Computed values

[rev-vdW-DF2] amorphous InGaZnO₄ with 6.9 OH/nm², band of the O-H stretch of weakly hydrogen-bonded OH bonded to Ga and In (one mode per cell) at the reacting site before the step O-Si(SiCl3)Cl2* + H2O → O-Si(SiCl3)Cl(OH)* + HCl (earlier: Si2Cl6 binds at O-H and loses Cl as HCl; SiCl3 = trichlorosilyl), 1.2 nm² per periodic cell (remark: such values missed their lab check in r2SCAN+rVV10; one small patch, and a learned potential made the glass): harmonic frequency = 3583 cm^-1
[RPBE on rescaled r2SCAN geometries] hexagonal Ru (P6₃/mmc, hexagonal), Ti_Ru + O_i defect complex, 96-site cell, 1.83 Å separation, no common host neighbours, O with 3 Ru neighbours (remark: not checked against measurements): E_b (positive if bound) = 0.984 eV
[r2SCAN on r2SCAN+rVV10 geometries] hydroxylated (010) face of beta-Ga₂O₃ bearing 5.8 terminal and 5.8 bridging OH groups per square nanometer, surface Ga atom (bonded to 5 O; 1.6 Å below the adsorbate-free surface's top heavy atom) beside the adsorbed product of the step O-H* + Si2Cl6 → O-Si(SiCl3)Cl2* + HCl (SiCl3 = trichlorosilyl), coverage 0.73 × 10¹⁴ cm⁻² (remark: the product may have lower forms): Ga Bader charge (ground state) = 1.95 e, final-state Bader charge of Ga, including the core-hole charge = 2.35 e
[r2SCAN-D4//ωB97X-D3(BJ)] pre-reaction complex of the gas-phase protolysis Al(CH₃)₂(NH₂) + NH₃ → Al(CH₃)(NH₂)₂ + CH₄, singlet state (remark: not checked against measurements): ΔH_298 with respect to the isolated reactants = -85.5 kJ mol⁻¹